the gas-phase silylation WF6 + Si2Cl6 → W(SiCl3)F5 + SiCl3F by PBE0-D3(BJ)//ωB97X-D3(BJ) (remark: not checked against measurements) => ΔH‡ (298 K, singlet path, vs. separated reactants) 247.4 kJ mol⁻¹
CH3CH2CH* dissociation to CH3CH2C* + H* over the Ru/Si-terminated CsCl-type RuSi(110) slab by harmonic transition-state theory on optB88-vdW//rev-vdW-DF2 (remark: the same calculation in rev-vdW-DF2 missed its lab check on barriers) => log10 k_fwd (s⁻¹) at 200 °C 11.4, log10 k_fwd (s⁻¹) at 300 °C 11.7, log10 k_fwd (s⁻¹) at 400 °C 11.9, log10 of the reverse rate coefficient in s⁻¹ per surface site at 300 °C, for unit coverages of the reacting species 9.4
aqueous-phase water attack that cleaves the Si-O bond of a low-k carbon-doped oxide model (the Si(OSiH3)2(CH3)-OSiH3 cluster), 3 further explicit waters, in pure water, associative path by r2SCAN-D4/SMD//B3LYP-D4 (remark: this method missed its lab check; the change with temperature is unreliable) => lg(k/s⁻¹) per bond from Eyring theory in pure H2O at 80 °C -3.4, lg(k/s⁻¹) per bond from Eyring theory in pure H2O at 160 °C -2.3
the gas-phase dissociative electron attachment e⁻ + ZnMe(OtBu) → Zn(OtBu) + CH3⁻ by r2SCAN-D4//ωB97X-D3(BJ) (remark: not checked against measurements) => minimum energy thermochemically required for the reaction at 0 K 3.13 eV